First-principles data

Crystal, Space group, Case, Theory, Remark, "Superconducting temperature by anisotropic Eliashberg theory in r2SCAN, with any correction for spin-orbit coupling [K]"
ScNb5Cu3, P4/nmm, spin-orbit: if heavy, anisotropic Eliashberg theory in r2SCAN, -, 9.0
Sc4O3N, Pm-3m, spin-orbit: if heavy, anisotropic Eliashberg theory in r2SCAN, -, 4.9
Nb3ZrN3, "Pm-3m, No. 221", spin-orbit: if heavy, anisotropic Eliashberg theory in r2SCAN, -, 10.8
Ti4VC4, C2/m, spin-orbit: if heavy, anisotropic Eliashberg theory in r2SCAN, -, 0.0
Y3CS, C2/m, spin-orbit: if heavy, anisotropic Eliashberg theory in r2SCAN, -, 0.0
Heusler AlPd2Sc, "Fm-3m, No. 225", spin-orbit: if heavy, anisotropic Eliashberg theory in r2SCAN, -, 1.0
GaY3N, "Pm-3m, No. 221", -, anisotropic Eliashberg theory in r2SCAN, -, 0.0
C40 TiSi2, P6222, -, anisotropic Eliashberg theory in r2SCAN, -, 0.1
Ag3Cs7, "P-3m1, No. 164", spin-orbit: if heavy, anisotropic Eliashberg theory in r2SCAN, relaxed again to a volume 9% larger than its try's, 0.0
RhLi2H3, "Immm, No. 71", spin-orbit: if heavy, anisotropic Eliashberg theory in r2SCAN, -, 1.0
Tc2TiSi, "Fm-3m, No. 225", spin-orbit: if heavy, anisotropic Eliashberg theory in r2SCAN, -, 5.6
CrRbN2, "Fd-3m, No. 227", spin-orbit: if heavy, anisotropic Eliashberg theory in r2SCAN, -, 3.4
BaGeSi, "I4_1md, No. 109", spin-orbit: if heavy, anisotropic Eliashberg theory in r2SCAN, -, 2.0
La4S2Br3, "P-3m1, No. 164", -, anisotropic Eliashberg theory in r2SCAN, -, 1.2
NbMoSi, Fmmm, spin-orbit: if heavy, anisotropic Eliashberg theory in r2SCAN, -, 7.3
BeScB2, "Cmcm, No. 63", spin-orbit: if heavy, anisotropic Eliashberg theory in r2SCAN, -, 0.0
Ti4SiAs3, P-6m2, spin-orbit: if heavy, anisotropic Eliashberg theory in r2SCAN, -, 0.0
MoTiB4, "P6/mmm, No. 191", spin-orbit: if heavy, anisotropic Eliashberg theory in r2SCAN, -, 10.2
NaC6, "R-3m, No. 166", spin-orbit: if heavy, anisotropic Eliashberg theory in r2SCAN, -, 27.4
MoTi4N2, "I4/mmm, No. 139", spin-orbit: if heavy, anisotropic Eliashberg theory in r2SCAN, -, 8.9
Al2Ti3O, "P4_132, No. 213", -, anisotropic Eliashberg theory in r2SCAN, -, 0.1
PdGa2, Fm-3m, spin-orbit: if heavy, anisotropic Eliashberg theory in r2SCAN, -, 3.4
Al2Ti5N8H2, P-3m1, spin-orbit: if heavy, anisotropic Eliashberg theory in r2SCAN, -, 17.3
C15 LaMg2, Fd-3m, spin-orbit: if heavy, anisotropic Eliashberg theory in r2SCAN, -, 1.0